With DFT (LDA), we obtain for a (010)-oriented surface of Cd5 Hg1 S6 (Cm, no. 8) (6.3 Å thick) an electron affinity of 4.22 eV. With rev-vdW-DF2, we obtain for a sheet of PbGeO2 (Pc) (1 layer) an electron affinity of 2.46 eV. With r2SCAN+rVV10, we obtain for a (010)-oriented surface of S3 Se1 Zn4 (Cm, no. 8) (7.8 Å thick) an electron affinity of 3.56 eV. With PBEsol+D3, we obtain for the (010) surface of Ga3AlP2As2 (Cm) (6.0 Å film) an electron affinity of 4.88 eV. Calculations on a (100)-oriented surface of Hf1 O4 Sn1 (Cmmm, no. 65) (13.7 Å thick) with HSE06@PBE yield an electron affinity of 5.71 eV. Calculations on a (010)-oriented surface of Cd3 S1 Se2 (Imm2, no. 44) (12.7 Å thick) with DFT (PBEsol) yield an electron affinity of 4.55 eV. With DFT (LDA), we obtain for a (110)-oriented surface of zinc-blende tin carbide (hydrogen-terminated film, 3.6 Å thick) an electron affinity of 2.02 eV. Calculations on an ultrathin sheet of Bi1 C2 V1 with DFT (r2SCAN) (remark: doubtful) yield an electron affinity of 5.25 eV. With hybrid DFT (HSE06), we obtain for an ultrathin sheet of boron nitride (P6̄m2, no. 187) (2 layers thick) (remark: doubtful) an electron affinity of 0.86 eV. When BN (cubic, F-43m) is measured, the electron affinity is -0.3 eV. Calculations on an ultrathin sheet of As2 S1 Sb2 Se1 Te4 with DFT (PBEsol) (remark: doubtful) yield an electron affinity of 4.90 eV. Calculations on the (100) surface of Zn6SeTe5 (C2) (6.4 Å film) with HSE06@PBE yield an electron affinity of 3.52 eV. With DFT (PBEsol), we obtain for a (110)-oriented surface of Br2 Cl4 Cs2 Ti1 (Imm2, no. 44) (12.0 Å thick) an electron affinity of 4.37 eV.